| Compound | Space group | Method | Result |
|---|---|---|---|
| Sr2NiAuN | P4/mmm, tetragonal | DFT-r2SCAN | average Bader charge of Sr 1.37 e; average Bader charge of Ni 0.01 e; average Bader charge of Au -1.26 e; average Bader charge of N -1.49 e |
| Ba12GaSi3S20 | Pm, monoclinic | r2SCAN+rVV10 | DOS effective mass md* of the conduction band 9.4 m_e; effective density of states in the conduction band at 300 K 7.2e+20 cm⁻³; energy offset of the next same-spin conduction band 2.89 eV; hole mass 6.4 m_e; effective hole mass for density of states calculations 4.7 m_e; valence band effective density of states Nv at 300 K 2.5e+20 cm⁻³ |
| C16H14CoN4O2S2 | P-1 | r2SCAN+rVV10 | mh* (∥ a) 1.1 m_e |
| Cs2KAu3As2 | R-3m, rhombohedral | r2SCAN+rVV10 shifted to the HSE06 gap | computed blueshift of the absorption onset from the bandgap 0.45 eV; direct absorption edge (α = 10 μm⁻¹) 2.33 eV; direct absorption coefficient at 589 nm 0.38 per μm; ideal solar conversion efficiency of a 0.5 micron thick PV cell without phonon-assisted absorption 15.5 % |
| La2ScVS6 | P2_1/c, monoclinic | DFT-r2SCAN | DOS effective mass md* of the conduction band 0.61 m_e; effective density of states in the conduction band at 300 K 1.2e+19 cm⁻³; energy offset of the next same-spin conduction band 0.38 eV; energy separation to the opposite-spin conduction band minimum 0.90 eV; hole mass 2.1 m_e; effective hole mass for density of states calculations 1.3 m_e |
| BaPdZn2 | R3m, rhombohedral | DFT-r2SCAN | formation energy from the elements -0.5 eV/atom |
| Sc3RuRh2Si3 | Amm2, orthorhombic | DFT-r2SCAN | computed VBM–CBM gap 0.0 eV |
| Zr4SnS8 | R-3m, rhombohedral | DFT-r2SCAN | C11 124 GPa; C12 27.8 GPa; C13 17.5 GPa; C33 50.8 GPa; C44 20.8 GPa; C14 -7.6 GPa |
| CaMgAg4Al2 | R-3m, rhombohedral | DFT-r2SCAN | absorption cross section per unit volume of a small sphere in water from 400 to 700 nm 23 μm²/μm³; absorption cross section per unit volume of a small sphere in water from 700 to 1350 nm 3.2 μm²/μm³ |
| Sr3RhTi2O9 | P4/mmm, tetragonal | DFT-r2SCAN | magnetic Curie temperature 280 K; magnetic transition temperature from mean-field theory (MFT) 699 K; Curie–Weiss temperature 699 K; spin wave (SW) bandwidth WSW 738 meV |
| CaAl2Br8 | C2/m, monoclinic | r2SCAN+rVV10 | b-axis hole mass mh,b 2.8 m_e; [101] hole mass 7.2 m_e; mh* (21° from c) 11 m_e |
| CaPt2GaAl | I-4m2, tetragonal | DFT-r2SCAN | ε1 at 633 nm -15; Im(ε) at 633 nm 13 |
| K2PbO2 | P-1, triclinic | DFT-r2SCAN | average Bader charge of K 0.81 e; average Bader charge of Pb 0.98 e; average Bader charge of O -1.30 e |
| CaNi2O4 | Cmcm, orthorhombic | r2SCAN+U | calcium electric field gradient (Vzz) 2.40 ×10²¹ V/m²; asymmetry parameter η of the Ca EFG tensor 0.18; magnitude of the Ca quadrupole coupling constant 2.37 MHz; Ca NQR frequency ν_NQR (highest line) 0.506 MHz; nickel electric field gradient (Vzz) -2.10 ×10²¹ V/m²; asymmetry parameter η of the Ni EFG tensor 0.31 |
| BaSeO4 | I4_1/a, tetragonal | DFT-r2SCAN | effective hole mass parallel to the ab plane 4.6 m_e; effective mass of holes in the c direction 6.3 m_e |
| ZrOF2 | Pnna, orthorhombic | DFT-r2SCAN | number of electrons in occupied 4d states per Zr atom 1.6; occupied Zr 4d band center relative to the valence band maximum -2.99 eV; number of electrons in occupied 2p states per O atom 4.8; occupied O 2p band center relative to the valence band maximum -1.25 eV; number of electrons in occupied 2p states per F atom 5.6; occupied F 2p band center relative to the valence band maximum -3.37 eV |